DFT results

| compound | symmetry | system | theory | remark | result |
|---|---|---|---|---|---|
| RaLaFeO4 | I4mm | - | r2SCAN+U | - | nearest-neighbour Fe–O distance 1.92 Å; nearest-neighbour La–O distance 2.23 Å; nearest-neighbour Ra–O distance 2.74 Å |
| tetragonal MgMoRh6 | #123 | - | DFT (r2SCAN) | - | nearest-neighbour Rh–Rh distance 2.66 Å; nearest-neighbour Mo–Rh distance 2.68 Å; nearest-neighbour Mg–Rh distance 2.72 Å |
| orthorhombic Hf4IrGa3 | #25 | - | DFT (r2SCAN) | - | ε′(633 nm) -2.6; imaginary part of the dielectric constant at a wavelength of 633 nm 18 |
| tetragonal Ni9Ge2Sb | #123 | - | DFT (r2SCAN) | - | shear modulus G 92.1 GPa; Young modulus 240 GPa; Poisson's ratio ν 0.30; calculated density 9.54 g cm⁻³; K 205 GPa; elastic anisotropy (universal index) 0.14 |
| orthorhombic Mg2Cu2Al | #71 | - | DFT (r2SCAN) | - | colour parameter L* 83; a* (CIELAB colour) 2; CIELAB b* -7; chroma in the CIE L*a*b* colour space 8 |
| triclinic V2O3F3 | #1 | - | hybrid DFT (HSE06) | - | size of the largest magnetic moment inside any vanadium atomic sphere 0.76 μ_B; size of the largest magnetic moment inside any oxygen atomic sphere 0.12 μ_B |
| orthorhombic SrCaMnTe3 | #63 | - | r2SCAN+rVV10 | - | largest sphere-integrated spin magnetisation 4.26 μ_B |
| tetragonal IrAgZn2 | #123 | 193Ir Mössbauer spectrum | DFT (r2SCAN) | - | δ_IS (Ir, rel. to Ir metal) -0.98 mm/s |
| triclinic CdAl2SeS3 | #1 | - | DFT (r2SCAN) | - | barycentre of the filled part of the S 3p band referenced to the valence band edge E_v -2.03 eV |
| triclinic C5H6N10O | #2 | - | r2SCAN+rVV10 | - | formation energy from the elements 0.1 eV/atom |
| tetragonal Mg3Pt4Ga | #139 | - | DFT (r2SCAN) | - | spectral extent of optical hyperbolicity 0.00 eV; average interband dielectric loss factor ε″ over the 800–2500 nm band 22 |
| CsKSnF4 | I4mm | - | r2SCAN+rVV10 | - | formation energy relative to the convex hull 75 meV atom⁻¹; E_coh 3.99 eV/atom; calculated density 3.97 g cm⁻³; formation enthalpy with spin-orbit coupling -2.743 eV/atom |
| tetragonal NbVPt6 | #123 | - | DFT (r2SCAN) | - | formation energy from the elements -0.6 eV/atom |
| La2InSi2 | Pbam | - | DFT (r2SCAN) | metallic, and in good metals electrons carry most of the heat | Pugh ratio (K/G) 1.65; longitudinal wave velocity 4.46 km/s; S-wave velocity V_S 2.58 km/s; average speed of sound 2.86 km/s; Debye temperature θ_D 289 K; minimal lattice thermal conductivity (k_min) 0.62 W/mK |
| SrZnSi2 | Pnma | - | DFT (r2SCAN) | - | Sr 4d contribution to N(E_F) in states per eV per Sr atom 0.12; Zn 3d contribution to N(E_F) in states per eV per Zn atom 0.005; Si 3p contribution to N(E_F) in states per eV per Si atom 0.12 |
| TlAlSi3O8 | P-1 | - | DFT (r2SCAN) | - | formation energy relative to the convex hull 0.0 meV atom⁻¹; E_coh 6.13 eV/atom; calculated density 3.94 g cm⁻³; formation enthalpy with spin-orbit coupling -2.853 eV/atom |